DFT results

crystal & symmetry & theory & electric field gradient (EFG) V$_{zz}$ at iron nuclei [×10²¹ V/m²] & Fe quadrupolar asymmetry parameter η$_{Q}$ & electric field gradient (EFG) V$_{zz}$ at fluorine nuclei [×10²¹ V/m²] & F quadrupolar asymmetry parameter η$_{Q}$ \\
\hline
ferrous fluoride (FeF$_{2}$) & Pbcn & r2SCAN+U & 19.6 & 0.11 & -6.59 & 0.57 \\